First-principles data

r²SCAN predicts that Ga2GeO5 (#58) has a bulk modulus of 132 GPa. r²SCAN gives Zr2Al (#140) a bulk modulus of 104 GPa.